Computed values

We ran r2SCAN+rVV10 on a free-standing HfO₂ slab (parent phase: antipolar orthorhombic Pbca, orientation: (100), cation layers: 6) (indices for (a, b, c) = (10.0, 5.2, 5.0) Å, 1 HCl(ads) per 26 Å² on each side) (remark: not checked against measurements) and found that its surface stress fxx (x along the 5.04 Å cell edge, tensile > 0) is -2.40 N/m, its surface stress perpendicular to the 5.04 Å cell edge (tensile positive) is -1.12 N/m and its absolute off-diagonal component of the surface stress tensor, with one axis along the 5.04 Å cell edge is 0.00 N/m.